Formula, Symmetry, System, Method, Third-order anharmonic force in classically sampled thermal configurations as a percent of the harmonic force, 4ph percentage of the scattering rate of heat-carrying modes, Percentage contribution of tunneling to thermal conductivity
β-silver metavanadate, Cm, evaluated at temperature T = 300 K, r²SCAN, 16, 13, 42